| formula | space group | system | functional | remark | energy relative to the P1 ordering with 71% unlike pairs [meV atom⁻¹] |
|---|---|---|---|---|---|
| triclinic GaAlSTeSe | No. 1 | P1-type order, 36% pairs of dissimilar atoms | AM05 | doubtful: it includes the strain energy of another functional's geometry | 0.048 |
| triclinic Ag2SnGeSi2P6 | No. 1 | P1-type order, 43% pairs of dissimilar atoms | HISS | doubtful: it includes the strain energy of another functional's geometry | -3.333 |